Calculated properties

compound  space group  case  theory  remark  result
tetragonal Cu9SrSi4  I4/mcm, No. 140  -  r2SCAN  −2.03 eV on another face  DFT-r2SCAN adsorption energy of atomic sulfur -1.61 eV
tetragonal ordered Zr0.5Ti0.5Zn  P4/mmm, No. 123  -  r2SCAN  -  E_f -0.27 eV/atom
orthorhombic AlCu9Sr2  Cmmm, No. 65  (001) face  r2SCAN  on the SrCu2 side of (001), O next to Cu and Sr, H to Cu  r²SCAN barrier height ΔE‡ for dissociating adsorbed H2O 0.61 eV; transition-state (TS) energy for H2O splitting at the r2SCAN level -0.08 eV
monoclinic ScCaO2Cl  C2/m, No. 12  -  r2SCAN  -  ρ 2.92 g/cm^3; decomposition energy (negative if stable) 21 meV per atom; E_coh 6.01 eV/atom
tetragonal BeCdS2  I-42d, No. 122  neutral missing cadmium atom (VCd), Cd-rich growth conditions  r2SCAN  -  formation energy 4.09 eV
MgAuIn  F-43m  -  r2SCAN  -  ρ 8.31 g/cm^3; decomposition energy (negative if stable) -37 meV per atom; E_coh 2.97 eV/atom; density of states at the Fermi energy 0.38 per eV per atom
La7BiTa8O8N16  Fmm2  -  HSE06  -  ρ 9.40 g/cm^3; decomposition energy (negative if stable) 87 meV per atom
rhombohedral CuBa2O2Br  R-3m, No. 166  (0001) face  r2SCAN  -  specific surface energy 0.46 J m⁻²